Computed values

We ran PBE on cubic Lu3NSn (Pm-3m) and found that its magnetic moment is 0.00 μB/atom.
When monoclinic Br6PdS2 (C2) is calculated with r2SCAN+rVV10, the magnetic moment is 0.00 μB/atom.
When tetragonal As4OsTh5 (P4/nmm) is calculated with PBE, the magnetic moment is 0.00 μB/atom.
When trigonal Ge2Na2O7Pb2 (P-3) is calculated with r2SCAN, the magnetic moment is 0.00 μB/atom.
We ran r2SCAN on cubic As3Mn4Ni4P (P-43m) and found that its magnetic moment is 1.34 μB/atom.
When Ca2FeO3Br (P4/nmm) is calculated with r2SCAN+rVV10, the magnetic moment is 0.00 μB/atom.
We ran r2SCAN on NiCrVO5 (C2/c) and found that its magnetic moment is 0.00 μB/atom.
When Rb2NaGaF6 (Fm-3m) is calculated with r2SCAN, the magnetic moment is 0.00 μB/atom.